{"compound": "Zr₂CuAu₃", "space_group": "P4mm, no. 99", "method": "HSE06", "calculated bandgap [eV]": 0.00}
{"compound": "InCrBF₆", "space_group": "P1, no. 1", "system": "up-up-down magnetic order", "method": "revPBE0", "magnetization M [μ_B/atom]": 0.15}
{"compound": "NpIr₂Si₂", "space_group": "P4/nmm, no. 129", "system": "uniaxial strain ∥ [001]: +2.25%", "method": "WC", "remark": "not the ground state", "magnetization M [μ_B/atom]": 0.70}
{"compound": "Ca₅Pt₄", "space_group": "C2/m, no. 12", "system": "(001) in-plane biaxial strain of +0.75%", "method": "r2SCAN-L", "remark": "doubtful: the k-mesh, or the interpolation on it, may be too coarse", "DOS within ~0.2 eV of E_F [states/eV per atom]": 0.275}
{"compound": "Cu₂SiS₂Te", "space_group": "Imm2, no. 44", "system": "using the Cu₂GeS₂Te cell parameters", "method": "r²SCAN", "incompressibility [GPa]": 63}
{"compound": "AuBiAs", "space_group": "P213", "method": "r²SCAN", "a [Å]": 6.610, "volumetric mass density [g/cm³]": 11.06, "mean distance to the closest neighbouring atom [Å]": 2.683}
{"compound": "Ga₄B₃As₇", "space_group": "R3m, no. 160", "system": "(0001) in-plane biaxial strain of +1%", "method": "HSE06", "calculated bandgap [eV]": 0.96}
{"compound": "SrZrIrAl", "space_group": "F4̄3m, no. 216", "method": "rSCAN", "calculated smallest direct gap [eV]": 1.191}